Simulation summary

| crystal | symmetry | system | theory | remark | result |
|---|---|---|---|---|---|
| amorphous In-Ga-Zn-O (In:Ga:Zn = 2:3:1) | - | O atom (bonded to 1 In, 1 Ga and 1 Zn at 1.84 to 2.17 Å), pristine, quenched model 6 | LAK on r2SCAN geometries | such values missed their lab check; a learned potential made the glass | quadrupole coupling C_Q of ¹⁷O 4.48 MHz |
| anatase TiO2(001) hydroxylated to 4.7 terminal OH groups/nm² | - | C atom (in C8H19O3Ti; bonded to O and 3 C; one of 2 alike) of the adsorbed product of the step O-Ti(OtBu)3* + H2O → O-Ti(OH)(OtBu)2* + tBuOH (earlier: Ti(OtBu)4 binds at O-H and loses OtBu as tBuOH), at a coverage of 0.78/nm² | HSE06 ΔSCF on r2SCAN+rVV10 geometries | its lab check passed, but had no case like this; the real surface's full reconstruction is left out; the product may have lower forms | core-level C 1s binding energy (from the vacuum level of the adsorbate-free surface, calibrated to one measured line) 292.01 eV |
| a-In-Ga-O (cation ratio In:Ga = 1:2) | - | Ga atom (bonded to 5 O; 3.12 Å from the defect) at interstitial H (charge -1; as H on metal; nearest metals Ga at 1.7 Å, In at 2.1 Å, Ga at 2.5 Å, Ga at 3.1 Å and Ga at 3.4 Å) | r²SCAN | not checked against measurements; a learned potential made the glass; usually not the lowest form at this charge; without the cell's charged background, about 0.2 eV higher per unit of positive charge; with the core hole its sign may differ | initial-state Ga 1s binding-energy shift (relative to its element's mean in the defect-free film) 0.40 eV; initial-state Ga 1s binding-energy shift (relative to the same atom without the defect) 0.06 eV |
| the reaction cyclo[C(O)CCH2CHCCCH2CH2]* → cyclo[C(O)CCHCHCCCH2CH2]* + H* on Ir(100) | - | - | rev-vdW-DF2 | not checked against measurements | reaction energy (each species adsorbed separately) -0.11 eV |
| the reaction SiH3N(CH3)2* → N(CH3)2* + SiH3* on Si-terminated C54-TiSi2(111) precovered with 17.6 Ti per nm² | - | 1.36 nm² cell | rev-vdW-DF2 | this method missed its lab check on clean surfaces' barriers; the program warned about an electronic state; the clean surface's value is doubtful | energy of the transition state less that on the clean surface, both relative to the gas -1.84 eV |
| perovskite-type BaTiO3 in which calcium replaces 1 of the barium atoms and zirconium replaces 1 of the titanium atoms in 8 formula units | - | single SQS cell, stress σ = 0, SG R3m, pseudocubic setting with a ≤ b ≤ c | r2SCAN+rVV10 | not checked against measurements; the cell is polar, so this may be a frozen ferroelectric's response; includes local shifts around the defects | ionic polarization from formal charges 23.8 μC/cm² |
| adsorbed SF6 on bare Cu(100) | - | coverage 0.99 per nm², reacted: split into SF3 (unbound) and 3 × F (on Cu), 3 S-F bonds opened | vdW-DF2 | the same calculation in r2SCAN+rVV10 missed its lab check; other products may be lower | reactive adsorption energy from the gas (negative if exothermic) -3.66 eV |
| gaseous InCl2(OCH2CF3) | - | name: dichloro(2,2,2-trifluoroethoxo)indium | binary-encounter-Bethe (BEB) theory on G0W0 levels//ωB97X-D3(BJ) | this method missed its lab check | peak total electron-impact ionization cross section 18.8 Å² |
| extra cobalt atom in amorphous SiOₓ where x = 1.75 | - | in the -1 charge state, mean over the most stable site of each cell | r²SCAN | the glass is a bond-switching model | net spin moment 1 μB |
| protonolysis reaction SiH2I2(g) + HBr(g) → SiH2BrI(g) + HI(g) | - | - | transition-state theory with Eckart tunneling on PBE0-D3(BJ)//ωB97X-D3(BJ) | the same calculation in ωB97M-V missed its lab check on rates | log10 of the rate constant in cm³ molecule⁻¹ s⁻¹ (100 °C, high-pressure limit) -31.1; log10 of the rate constant in cm³ molecule⁻¹ s⁻¹ (200 °C, high-pressure limit) -27.3; log10 of the rate constant in cm³ molecule⁻¹ s⁻¹ (300 °C, high-pressure limit) -24.7; log10 of the rate constant in cm³ molecule⁻¹ s⁻¹ (400 °C, high-pressure limit) -22.9 |
| shorted capacitor of wurtzite Al0.67Sc0.33N (0001) on Pt(111) and under Nb-ended NbN(111) | - | 8 cation planes thick, ordered alloy with zigzag chains of the rarer cation, fcc Pt and rock-salt NbN strained to fit the film, abrupt single-domain model, polarized toward the top interface, at the interface that the polarization points away from | r2SCAN+rVV10 | not checked against measurements; the top electrode is strained by up to 5.0% | areal density of contacts from the film's N to the electrode's Pt 10.9 per nm²; shortest length of contacts from the film's N to the electrode's Pt 2.10 Å; mean length of contacts from the film's N to the electrode's Pt 2.15 Å; areal density of contacts from the film's Sc to the electrode's Pt 14.5 per nm²; shortest length of contacts from the film's Sc to the electrode's Pt 2.63 Å; mean length of contacts from the film's Sc to the electrode's Pt 3.29 Å |
| amorphous In-Ga-Zn-O (In:Ga:Zn = 4:1:1) | - | In atom (bonded to 5 O and 1 H; to 6 O without the defect; 1.93 Å from the defect) at an O vacancy holding two H (charge 0; as two H on metals; the missing O was bonded to 3 In and 1 Zn; nearest metals In at 2.2 Å, Zn at 2.2 Å, In at 2.3 Å, In at 2.5 Å and Ga at 3.2 Å) | r²SCAN | not checked against measurements; a learned potential made the glass; with the core hole its sign may differ | initial-state In 1s binding-energy shift (relative to its element's mean in the defect-free film) -0.04 eV; initial-state In 1s binding-energy shift (relative to the same atom without the defect) 0.41 eV |
| a regular O atom near the interface of SiO2 on 4H-SiC(1-100) | - | 1.2 Å into the amorphous SiO2 from interface 2, total charge +1, reaction: H in a bond of the channel → H on the interface's O | r2SCAN + harmonic transition-state theory | one path at one site in one model; the bonds that change differ from those named; only H's modes are counted; no tunnelling; not checked against measurements | kinetic isotope effect on the forward rate, hydrogen over deuterium (at 125 °C) 2.9; kinetic isotope effect on the forward rate, hydrogen over deuterium (at 400 °C) 2.0; kinetic isotope effect on the reverse rate, hydrogen over deuterium (at 125 °C) 3.1; kinetic isotope effect on the reverse rate, hydrogen over deuterium (at 400 °C) 2.1 |
| a-In-Ga-O (cation ratio In:Ga = 1:1) | - | Ga atom (neighbours O at 1.84, 2.00, 2.00 and 2.05 Å; H at 1.64 Å; nearest metal In at 3.29 Å; 1.64 Å from the defect) at an O vacancy with one H 3.3 Å away (charge -1; as H on metal; the missing O was bonded to 1 In and 2 Ga; the metals nearest to the vacant site are In at 1.5 Å, Ga at 1.7 Å, Ga at 2.7 Å, Ga at 3.5 Å and In at 3.7 Å) | r2SCAN ΔSCF | not checked against measurements; a learned potential made the glass; metals trap two of the electrons, and in HSE06 such forms are almost never as stable as charge +1; without the cell's charged background, about 0.2 eV higher per unit of positive charge | core-level Ga 2p binding-energy shift (relative to its element's mean in the defect-free film) 0.10 eV |
| oxygen vacancy with an added nitrogen atom near the interface of orthorhombic Hf0.5Zr0.5O2(100) deposited on amorphous SiO2 | - | at a depth of 0.3 Å in orthorhombic Hf0.5Zr0.5O2, measured from interface 1 | r²SCAN | one site in one model; a metastable level in HSE06; the passivant doesn't stay bonded at the defect; includes a wider rearrangement of the stack; its depth differs with its charge; the same calculation in HSE06 missed its lab check | transition level above valence band of orthorhombic Hf0.5Zr0.5O2 (+5/+4) 1.23 eV |
| Mo3Si (trimolybdenum silicide) | Pm-3n | unsupported 0.92-nm-thick nanosheet with (100) faces, made, slab of 7 atomic layers ending in molybdenum/silicon planes on both sides | PBEsol on rescaled r2SCAN geometries | this method missed its lab check on elements' work functions | work function 4.70 eV |
| unmodified ruthenium (10-10) | - | ordered monolayer of the thiol C4H10S (R-SH → RS* + ½ H2, R = butyl), 2-molecule cell, 3.49 molecules/nm² | r2SCAN+rVV10 on rev-vdW-DF2 geometries | not checked against measurements | reaction energy per molecule (from the uncoated surface and the gas, negative if favourable) -2.79 eV; work function of the uncoated surface 4.83 eV |
| hydroxylated α-Al2O3(0001) termination with 15.3 μ-OH/nm² | - | C atom (in C5O5W; bonded to O and W; C-O 1.15 Å, C-W 1.96 Å) of the adsorbed product of the step W(CO)6 → W(CO)5* + CO, at a coverage of 0.73/nm² | PBEsol ΔSCF on r2SCAN+rVV10 geometries | its lab check passed, but had no case like this; the product may have lower forms | core-level C 1s binding energy (from the vacuum level of the adsorbate-free surface, calibrated to one measured line) 290.73 eV |
| amorphous In2O3 | - | O atom (bonded to 4 In; 2.70 Å from the defect) at an O vacancy (charge +2; the missing O was bonded to 4 In; nearest metals In at 2.4 Å, In at 2.4 Å, In at 2.4 Å, In at 2.5 Å and In at 3.1 Å) | LAK on r2SCAN geometries | such values missed their lab check; a learned potential made the glass | quadrupole coupling C_Q of ¹⁷O -3.12 MHz |
| Te-site CH3 substitutional in a freestanding trigonal-prismatic (2H) MoTe2 monolayer | - | - | dielectric-dependent range-separated hybrid r2SCAN | the defect holds the carrier little better than the perfect sheet does; the same atoms are lower as another defect; such values missed their lab check | transition level above valence band (-1/-2) 2.15 eV; transition level below conduction band (-1/-2) -0.24 eV; transition level relative to the vacuum level (-1/-2) -3.25 eV |
| gaseous TiF2(NH2) | - | name: amidodifluorotitanium | binary-encounter-Bethe (BEB) theory on G0W0 levels//ωB97X-D3(BJ) | not checked against measurements | peak total electron-impact ionization cross section 8.69 Å²; electron energy at the peak of the ionization cross section 97 eV |
| reduced-density amorphous InGaZnO4 (ρ = 4.75 g cm⁻³) | - | O atom (bonded to 2 Ga and 1 Zn; 2.78 Å from the defect) at an O vacancy (charge +2; the missing O was bonded to 2 Ga and 2 Zn; nearest metals Ga at 1.7 Å, Zn at 2.1 Å, Ga at 2.5 Å, Zn at 2.7 Å and Ga at 3.1 Å) | r²SCAN | not checked against measurements; a learned potential made the glass; includes a lasting rearrangement of the glass; without the cell's charged background, about 0.2 eV higher per unit of positive charge; with the core hole its sign may differ | initial-state O 1s binding-energy shift (relative to its element's mean in the defect-free film) 0.51 eV; initial-state O 1s binding-energy shift (relative to the same atom without the defect) 0.27 eV |
| Sc- and W-codoped o-HfO2 (Pca2₁), Sc at 12.5% and W at 6.25% of the cation sublattice | - | cell and ions relaxed to zero stress, single Hf26Sc4W2O64 SQS cell | HSE06 | not checked against measurements | mean optical permittivity 4.50 |
| hydrogenated a-Si containing 10 atomic percent hydrogen (represented by H12Si108) | - | reaction Si-H + HCl → Si-Cl + H2 of one molecule with one Si-H bond, one typical site, bond length 1.5 Å, first shell of attacked Si: H 1.50 Å, Si 2.38 Å, Si 2.39 Å, Si 2.41 Å, first shell of leaving H: 1 Si | r2SCAN on r2SCAN+rVV10 geometries | the same calculation in r2SCAN+rVV10 missed its lab check on reaction energies; a learned potential made the glass; some cells of the glass have a lower form | reaction energy (from the free gas and the empty glass, with the by-product removed to the gas, negative if favourable) -0.05 eV |
| AlCl3* → AlCl2* + Cl* on a NiAl(110) slab (Al/Ni-terminated) with a preadsorbed EtCp coverage of 3.0 nm⁻² | - | surface cell area 1.64 nm² | RPBE//rev-vdW-DF2 | it binds differently on the clean surface; the clean surface's cell may differ in width | energy of the transition state less that on the clean surface, both relative to the gas 0.53 eV |
| wurtzite beryllium oxide | - | F(O) defect, total magnetization (μB): 0 for q = -1, 1 for q = -2 | DD-r2SCAN | one charge is never the lowest (negative U); such barriers missed their lab check, and real ones can be far lower | classical capture barrier from the configuration-coordinate curves (electron capture at charge -1) 0.10 eV; Marcus capture barrier (electron capture at charge -1) 0.09 eV |
| α-cristobalite SiO2(101) with 4.9 single silanols per nm² | - | gain peak (mostly the O-H stretch of OH bonded to Si) in the infrared difference spectrum (after less before, reacting groups only, field normal to the surface, 20 cm-1 line width) of the step In-O-H* + HfCl4 → In-O-HfCl3* + HCl (earlier: InMe3 binds at O-H and loses Me as CH4, then H2O replaces the grafted group's Me with OH, releasing CH4 (twice)), 1.6 nm² cell | r2SCAN+rVV10 | such values missed their lab check in r2SCAN+rVV10; the product may have lower forms | harmonic wavenumber 3831 cm-1 |
| wurtzite polymorph of Al0.67Sc0.33N with As substituting for 4.17 of every 100 anions | - | stress-free, single Al32Sc16N46As2 special quasirandom structure, collective polarization reversal through the hexagonal-BN-like intermediate | r2SCAN+rVV10 | - | volume per cation site (at the transition state) 22.68 Å³; c/a ratio (at the transition state) 1.264; computed band gap (at the transition state) 1.82 eV |
| tetragonal (P42/nmc) Hf0.5Zr0.5O2 with Sc on 6.25% of the cation sites and H on 3.12% of the anion sites | - | stress-free, one quasi-random Hf15Zr15Sc2O62H2 cell | GGA-PBEsol | the same calculation in r2SCAN+rVV10 missed its lab check | mean static permittivity (at fixed strain) 57.7; lowest principal static permittivity (at fixed strain) 19.5; middle principal static permittivity (at fixed strain) 75.9; highest principal static permittivity (at fixed strain) 77.8 |
| reaction Hf(CH3O)(MeCp)2(NH3)* → Hf(CH3OH)(MeCp)2(NH2)* on Hf/N-terminated HfN(100) | - | - | RPBE//rev-vdW-DF2 | the path's real top is probably higher; only an estimate, as no saddle converged | activation barrier from the adsorbed reactant 0.89 eV |
| monoclinic HfO2 | P21/c | S on O's site next to Sr on Hf's site, charge -1, spin 1/2, on the O site with 3 Hf at a mean 2.08 Å, about C1 symmetry, nucleus: O with 3 Hf at 2.07 to 2.20 Å and 1 Sr at 2.42 Å, 3.02 Å from the atom with the most spin | HSE06 | this charge is never the stable one | principal ¹⁷O hyperfine value (smallest in size) -4.79 MHz; principal ¹⁷O hyperfine value (middle in size) -4.82 MHz; principal ¹⁷O hyperfine value (largest in size) -16.9 MHz; core-polarization part of the isotropic ¹⁷O hyperfine coupling 3.18 MHz |
| 4H-silicon carbide | - | W(Si) defect, 4H polytype, quasi-cubic silicon site, q = +1, 1 unpaired spin, without phonon-carrier scattering, defect density 1e20 cm⁻³ | PBEsol (partly with r2SCAN force constants) + T-matrix and Boltzmann transport | the same calculation in r2SCAN missed its lab check on dopants that give free carriers; the defect's scattering is probably a little low; leaves out scattering by the defect's spin or reorientation; rough, as its electronic state depends on the k-points; the force constants are rough; sensitive to a small gap between the defect's levels | mean phonon-defect scattering rate from the force-constant change alone (2 THz) 2.9 ns⁻¹; mean phonon-defect scattering rate from the force-constant change alone (3 THz) 68 ns⁻¹; mean phonon-defect scattering rate from the force-constant change alone (4 THz) 140 ns⁻¹; mean phonon-defect scattering rate from the force-constant change alone (6 THz) 120 ns⁻¹; mean phonon-defect scattering rate from the force-constant change alone (8 THz) 92 ns⁻¹; mean phonon-defect scattering rate from the force-constant change alone (12 THz) 61 ns⁻¹ |